Simulation summary

Ta₂MgO₆ [P4₂/mnm] / GGA-PBE / magnetic moment 0.00 μB/atom
La₂SrSe₄ [I4̄2d] / r²SCAN / bulk elastic modulus 58 GPa
VCrSr₂O₆ [Fm3̄m] / r2SCAN+rVV10 / theoretical density 5.57 g/cm³ / cohesion energy 5.97 eV per atom
InNaSe₂ [R3̄m] / HSE06 / computed smallest valence-to-conduction band separation at the same k-point 2.12 eV
Fe₄KSb₁₂ [Im3̄] / r²SCAN / theoretical density 7.23 g/cm³ / energy relative to the most stable decomposition products 38 meV per atom / cohesion energy 2.98 eV per atom / total DOS at the Fermi energy 0.36 per eV per atom
FeCuLa₂O₆ [R3̄] / r2SCAN+U / largest site-resolved magnetic moment 3.76 Bohr magnetons
ordered BaTe₀.₅Se₁.₅ [C2] / HSE06 / computed VBM–CBM gap 1.48 eV
ZrS2 [P-3m1] / r2SCAN with spin-orbit coupling / valence-band-edge spin splitting calculated with r²SCAN 0.000 meV / r2SCAN Rashba coefficient α_R at the valence band maximum 0.00 eV Å / conduction-band-edge spin splitting calculated with r²SCAN 0.000 meV / r²SCAN conduction-band-edge Rashba constant 0.00 eV Å / valley splitting at the valence band maximum (r2SCAN) 0.000 meV
TcTlO₃ [Fd3̄m] / GGA-PBEsol / magnetic moment 0.00 μB/atom
BiAgOSe [P4/nmm] / vdW-DF-cx / E_f -0.69 eV per atom
Sc2Fe2SiP [Pmc21] / r²SCAN / theoretical density 4.81 g/cm³ / energy relative to the most stable decomposition products 19 meV per atom / cohesion energy 5.09 eV per atom / total DOS at the Fermi energy 0.29 per eV per atom
Pt₂CaSi₂ [P4/nmm] / r²SCAN / computed VBM–CBM gap 0.00 eV
Cs2HgGePo4 [I-42m] / r2SCAN+rVV10 / bulk elastic modulus 18 GPa
CsSbTeO₆ [P312] / r²SCAN / elastic shear modulus 25 GPa / Young's modulus 66 GPa
Cs2Ta4O11 [P3m1] / GGA-PBEsol / magnetic moment 0.00 μB/atom
BiAuLi₂ [F4̄3m] / GGA-PBEsol / E_f -0.45 eV per atom
Be₇BAs₃ [Amm2] / r²SCAN / E_f -0.07 eV per atom
CrSrHO₂ [P4/mmm] / GGA-PBE / E_f -1.83 eV per atom
V₅O₁₂P₂ [P1̄] / r²SCAN / largest site-resolved magnetic moment 1.62 Bohr magnetons / μ_0M_s 0.00 T / energy advantage of parallel spin alignment over the best alternative arrangement -86 meV per magnetic atom
SbAsF₈ [P1] / HSE06 / computed VBM–CBM gap 6.02 eV
Mn2GeO5 [C2/c] / r2SCAN+U+rVV10 / magnetic moment 0.00 μB/atom
GaLiH₄ [Cmcm] / r²SCAN / average volume per atom 10.7 A^3/atom
Zn₂Tb [Imma] / GGA-PBE / E_f -0.40 eV per atom
MnTlCl₄ [R3̄] / r²SCAN / computed smallest valence-to-conduction band separation at the same k-point 1.32 eV